Calculated properties

Formula & System & Theory & Remark & Harm. freq. [cm-1] \\
\hline
Q³ α-cristobalite SiO2(101) surface (4.9 SiOH nm⁻²) & band of the symmetric Si-O stretch of O bonded to two Si (mixed with the symmetric Si-O stretch of O bonded to C and Si; skeletal bend at Si bonded to four O; one mode per cell) at the reacting site after the step O-H* + Si(nPr)(OMe)3 → O-Si(OMe)3* + C3H8, slab model with a cell area of 1.6 nm² & GGA-PBEsol & such values missed their lab check in r2SCAN+rVV10; the product may have lower forms & 768 \\